ZrMoB$_{3}$ [Cmcm]
functional: DFT (r2SCAN)
single-crystal elastic constant C44: 230 GPa
single-crystal elastic constant C55: 246 GPa
single-crystal elastic constant C66: 248 GPa

RbFe$_{2}$S$_{3}$ [Cmcm]
functional: DFT (r2SCAN)
single-crystal elastic constant C11: 32.6 GPa
single-crystal elastic constant C12: 11.1 GPa
single-crystal elastic constant C13: 12.0 GPa
single-crystal elastic constant C22: 20.9 GPa
single-crystal elastic constant C23: 7.2 GPa
single-crystal elastic constant C33: 77.5 GPa

Mg$_{3}$Sn(CO$_{3}$)$_{4}$ [R32]
functional: DFT (r2SCAN)
single-crystal elastic constant C11: 215 GPa
single-crystal elastic constant C12: 99.3 GPa
single-crystal elastic constant C13: 64.1 GPa
single-crystal elastic constant C33: 123 GPa
single-crystal elastic constant C44: 40.3 GPa
single-crystal elastic constant C14: 19.8 GPa

Sc5TaIr6 [Immm]
functional: DFT (r2SCAN)
single-crystal elastic constant C11: 288 GPa
single-crystal elastic constant C12: 138 GPa
single-crystal elastic constant C13: 135 GPa
single-crystal elastic constant C22: 286 GPa
single-crystal elastic constant C23: 147 GPa
single-crystal elastic constant C33: 287 GPa

Ta$_{3}$WB$_{4}$ [Pm]
functional: DFT (r2SCAN)
single-crystal elastic constant C11: 591 GPa
single-crystal elastic constant C12: 173 GPa
single-crystal elastic constant C13: 173 GPa
single-crystal elastic constant C22: 579 GPa
single-crystal elastic constant C23: 199 GPa
single-crystal elastic constant C33: 576 GPa

Zn$_{4}$(C$_{2}$O$_{4}$)(PO$_{4}$)$_{2}$·2H$_{2}$O [P2$_{1}$/c]
functional: r2SCAN+rVV10
single-crystal elastic constant C46: 10.6 GPa

URh2Ge2 [P4/nmm, No. 129]
functional: DFT (r2SCAN)
single-crystal elastic constant C11: 221 GPa
single-crystal elastic constant C12: 98.8 GPa
single-crystal elastic constant C13: 131 GPa
single-crystal elastic constant C33: 211 GPa
single-crystal elastic constant C44: 40.3 GPa
single-crystal elastic constant C66: 47.2 GPa

Ca2NiMnO6 [P312]
functional: r2SCAN+U
single-crystal elastic constant C11: 173 GPa
single-crystal elastic constant C12: 86.1 GPa
single-crystal elastic constant C13: 62.0 GPa
single-crystal elastic constant C33: 323 GPa
single-crystal elastic constant C44: 56.3 GPa
single-crystal elastic constant C15: 0.9 GPa

VW$_{2}$Mo$_{2}$ [R$\bar{3}$m]
functional: DFT (r2SCAN)
single-crystal elastic constant C11: 440 GPa
single-crystal elastic constant C12: 188 GPa
single-crystal elastic constant C13: 205 GPa
single-crystal elastic constant C33: 415 GPa
single-crystal elastic constant C44: 142 GPa
single-crystal elastic constant C14: 25.2 GPa

RhSF [P2$_{1}$/c]
functional: DFT (r2SCAN)
single-crystal elastic constant C46: -9.4 GPa

K$_{4}$P$_{2}$O$_{6}$·4H$_{2}$O [Cc]
functional: DFT (r2SCAN)
single-crystal elastic constant C46: -3.5 GPa

Ti$_{4}$AuSiN$_{2}$ [P$\bar{6}$m2]
functional: DFT (r2SCAN)
single-crystal elastic constant C11: 295 GPa
single-crystal elastic constant C12: 121 GPa
single-crystal elastic constant C13: 140 GPa
single-crystal elastic constant C33: 341 GPa
single-crystal elastic constant C44: 105 GPa

YSnTe$_{3}$ [C2/m]
functional: r2SCAN+rVV10
single-crystal elastic constant C11: 51.9 GPa
single-crystal elastic constant C12: 26.2 GPa
single-crystal elastic constant C13: 28.8 GPa
single-crystal elastic constant C22: 48.8 GPa
single-crystal elastic constant C23: 25.6 GPa
single-crystal elastic constant C33: 80.4 GPa

LaCu$_{4}$Ga [Cmmm]
functional: DFT (r2SCAN)
single-crystal elastic constant C44: 42.2 GPa
single-crystal elastic constant C55: 60.1 GPa
single-crystal elastic constant C66: 33.7 GPa

MnVF$_{4}$ [Cmmm]
functional: r2SCAN+U
single-crystal elastic constant C11: 173 GPa
single-crystal elastic constant C12: 21.3 GPa
single-crystal elastic constant C13: 78.5 GPa
single-crystal elastic constant C22: 195 GPa
single-crystal elastic constant C23: 77.5 GPa
single-crystal elastic constant C33: 185 GPa

Ac$_{2}$AsH$_{2}$I [P$\bar{3}$m1]
functional: DFT (r2SCAN)
single-crystal elastic constant C11: 110 GPa
single-crystal elastic constant C12: 27.6 GPa
single-crystal elastic constant C13: 24.7 GPa
single-crystal elastic constant C33: 76.9 GPa
single-crystal elastic constant C44: 32.8 GPa
single-crystal elastic constant C14: -3.8 GPa

MgZn(SO4)2 [P21/c]
functional: DFT (r2SCAN)
single-crystal elastic constant C11: 128 GPa
single-crystal elastic constant C12: 68.4 GPa
single-crystal elastic constant C13: 34.8 GPa
single-crystal elastic constant C22: 183 GPa
single-crystal elastic constant C23: 50.8 GPa
single-crystal elastic constant C33: 111 GPa

La5AsS4 [I4/mmm]
functional: r2SCAN+rVV10
single-crystal elastic constant C11: 140 GPa
single-crystal elastic constant C12: 85.0 GPa
single-crystal elastic constant C13: 24.9 GPa
single-crystal elastic constant C33: 202 GPa
single-crystal elastic constant C44: 26.4 GPa
single-crystal elastic constant C66: 89.4 GPa

HfZr2N3 [P-3m1]
functional: DFT (r2SCAN)
single-crystal elastic constant C11: 468 GPa
single-crystal elastic constant C12: 152 GPa
single-crystal elastic constant C13: 184 GPa
single-crystal elastic constant C33: 432 GPa
single-crystal elastic constant C44: 193 GPa
single-crystal elastic constant C14: 46.9 GPa

L12 ScPt3 [Pm-3m]
functional: DFT (r2SCAN)
single-crystal elastic constant C11: 318 GPa
single-crystal elastic constant C12: 169 GPa
single-crystal elastic constant C44: 117 GPa

Sr$_{2}$Ga$_{2}$S$_{5}$ [Pbca]
functional: DFT (r2SCAN)
single-crystal elastic constant C11: 70.1 GPa
single-crystal elastic constant C12: 31.8 GPa
single-crystal elastic constant C13: 30.4 GPa
single-crystal elastic constant C22: 72.2 GPa
single-crystal elastic constant C23: 21.4 GPa
single-crystal elastic constant C33: 88.3 GPa

Y$_{3}$ScS$_{6}$ [P2$_{1}$/m]
functional: DFT (r2SCAN)
single-crystal elastic constant C11: 146 GPa
single-crystal elastic constant C12: 40.9 GPa
single-crystal elastic constant C13: 60.9 GPa
single-crystal elastic constant C22: 141 GPa
single-crystal elastic constant C23: 47.3 GPa
single-crystal elastic constant C33: 140 GPa

LaMg2AuSn [I4mm]
functional: DFT (r2SCAN)
single-crystal elastic constant C11: 106 GPa
single-crystal elastic constant C12: 34.6 GPa
single-crystal elastic constant C13: 49.0 GPa
single-crystal elastic constant C33: 97.1 GPa
single-crystal elastic constant C44: 26.6 GPa
single-crystal elastic constant C66: 39.6 GPa

RbMnVO$_{4}$ [P6$_{3}$]
functional: r2SCAN+U
single-crystal elastic constant C11: 54.4 GPa
single-crystal elastic constant C12: 30.2 GPa
single-crystal elastic constant C13: 22.9 GPa
single-crystal elastic constant C33: 42.1 GPa
single-crystal elastic constant C44: 13.2 GPa